DFT results

Q: What does r²SCAN give for SrCu4As2 (R-3m)?
A: The calculated density is 6.93 g/cc, the signed distance to the hull of all other phases (positive above) is 28 meV atom⁻¹, the E_coh is 3.71 eV atom⁻¹ and the density of states at the Fermi level is 0.21 per eV per atom.

Q: What does r²SCAN+U give for VNiAc2O6 (R-3, no. 148)?
A: The calculated density is 8.82 g/cc and the signed distance to the hull of all other phases (positive above) is -8 meV atom⁻¹.

Task: estimate the r²SCAN result for InAuTi (Cmcm, no. 63).
Answer: calculated density 10.58 g/cc, signed distance to the hull of all other phases (positive above) 42 meV atom⁻¹, E_coh 3.84 eV atom⁻¹ and density of states at the Fermi level 0.42 per eV per atom

Q: What does r²SCAN give for Co4NiPt (P-6)?
A: The calculated density is 11.75 g/cc, the signed distance to the hull of all other phases (positive above) is 32 meV atom⁻¹, the E_coh is 4.92 eV atom⁻¹ and the density of states at the Fermi level is 0.65 per eV per atom.

Task: estimate the r²SCAN result for Ru3CaGe2 (P6/mmm, no. 191) (ISPIN = 1).
Answer: calculated density 7.95 g/cc, E_coh 5.04 eV atom⁻¹ and density of states at the Fermi level 1.162 per eV per atom

Task: estimate the r²SCAN+rVV10 result for Bi2Sr3 (P-3m1, no. 164).
Answer: calculated density 5.65 g/cc and E_coh 3.28 eV atom⁻¹

Q: What does r²SCAN give for PbNiLu (P-62m, no. 189)?
A: The calculated density is 12.34 g/cc, the signed distance to the hull of all other phases (positive above) is -5 meV atom⁻¹, the E_coh is 4.37 eV atom⁻¹ and the density of states at the Fermi level is 0.34 per eV per atom.

Q: What does r²SCAN+rVV10 give for SnS (Ama2, no. 40)?
A: The calculated density is 5.13 g/cc, the signed distance to the hull of all other phases (positive above) is 19 meV atom⁻¹ and the E_coh is 3.77 eV atom⁻¹.
In experiments on SnS (Pnma), the cohesive energy is 682 kJ/mol (heats of formation). In experiments on SnS (herzenbergite, Pnma), the density is 5.22 g/cm³.